Computed values

compound & system & functional & remark & result & experiment \\
\hline
cubic DyH$_{2}$(111) grown on cubic LaPt$_{2}$(111) & - & r²SCAN+rVV10 & - & minimum interfacial distance 1.73 Å; work function of the film minus that of the substrate -0.857 eV & - \\
fcc Pt(100) grown on fcc Ni(100), lattice match 4 & - & r²SCAN+rVV10 & - & interfacial work of separation 4.86 J/m^2; minimum interfacial distance 2.47 Å; work function of the film minus that of the substrate 0.792 eV & - \\
trigonal Pr$_{2}$O$_{2}$Se(0001) grown on rhombohedral Sb$_{2}$Te$_{2}$Se(0001) & - & r²SCAN+rVV10 & - & interfacial work of separation 0.455 J/m^2; minimum interfacial distance 3.48 Å; interfacial dipole -0.132 eV & - \\
film of hexagonal MnTe(0001) on rhombohedral RbYS$_{2}$(0001) & - & r²SCAN+rVV10 with HSE06 band edges & - & hole barrier from the film into the substrate -0.506 eV; electron barrier from the substrate into the film -2.66 eV & - \\
tetragonal FeNi(001) grown on tetragonal AlInP$_{2}$(001) [zincblende (100)] & - & r²SCAN+rVV10 & - & minimum interfacial distance 2.17 Å; interfacial dipole 0.423 eV & - \\
fcc Au(111)/cubic GaP(111)B contact & - & r²SCAN+rVV10 with HSE06 band edges & this method failed a lab check: a barrier's change between two metals on one substrate & Schottky barrier Φ$_{n}$ 1.41 eV; Schottky barrier Φ$_{p}$ 0.800 eV & Au on GaP: Schottky barrier for electrons = 1.25 eV (n-type, extrapolated to 0 K, current vs inverse temperature), Schottky barrier for holes = 0.94 eV (p-type) \\
bcc Cr(110) grown on orthorhombic TiSi(110) & - & r²SCAN+rVV10 & - & interfacial work of separation 3.54 J/m^2; minimum interfacial distance 2.35 Å; work function of the film minus that of the substrate 0.682 eV & - \\
α-quartz-type gallium arsenate & (01$\bar{1}$2)-oriented surface & DFT-r2SCAN & - & VBM depth below vacuum 8.21 eV & - \\
film of Ir(111) on YVO$_{4}$(110) & - & r²SCAN+rVV10 & - & interfacial separation 1.81 Å & - \\
δ-Ni$_{2}$Si(101) grown on cubic AlP(110) & - & r²SCAN+rVV10 & - & minimum interfacial distance 2.16 Å; interfacial dipole 0.180 eV & - \\
α-GaGeTe(0001) grown on cubic CdS(111)B, lattice match 2 & - & r²SCAN+rVV10 & - & interfacial work of separation 0.421 J/m^2; minimum interfacial distance 2.76 Å; interfacial dipole -0.492 eV & - \\
film of Ag(001) on ZnTiO$_{3}$(0001) & - & r²SCAN+rVV10 & this method failed a lab check: a work of adhesion's change between two substrates & interfacial work of separation 1.00 J/m^2; work of adhesion (capped at twice the metal surface energy) 1.00 J/m^2; contact angle 103 degrees & - \\